Computed values

Crystal, Space group, Case, Theory, Remark, Smallest-magnitude principal component of A(²⁷Al) [MHz], ²⁷Al principal hyperfine constant Aii (middle in magnitude) [MHz], Largest-magnitude principal component of A(²⁷Al) [MHz]
α-alumina, R-3c, "Ca replacing Al (Ca_Al), charge +2, spin 3/2, about C3 symmetry, nucleus: Al with 6 O at 1.80 to 2.04 Å, 2.0 Å from the atom with the most spin, mean of 3 alike", DFT-HSE06, the ground state is unsure; the isotropic part lacks core polarization, -4.83, -5.05, -5.59